DFT results

crystal, symmetry, system, method, remark, result
α-Al2O3, R-3c, "Ca on Al's site next to Cl on O's site, charge 0, atom: Al with 5 O at 1.78 to 2.01 Å and 1 Cl at 2.13 Å, 2.1 Å from the defect", PBEsol ΔSCF on r²SCAN geometries, "such values missed their lab check, which had only other elements", ΔBE(Al 2p) vs. defect-free bulk 0.04 eV
Al2O3 layer on the (001) surface of germanium, -, Al atom (bonded to 4 O at 1.87 to 2.08 Å; 1.7 Å from the defect's centre; 5.1 Å into the amorphous Al2O3 from the interface) at an O vacancy (charge 0; 3.5 Å into the amorphous Al2O3 from the interface) in a stack, r²SCAN ΔSCF on HSE06 geometries, atoms' shifts narrowly missed their lab check; one small model of the interface; the frozen core made Al's shifts 12% off in test molecules, Al 2p CLS vs. mean BE inside defect-free a-Al2O3 -0.28 eV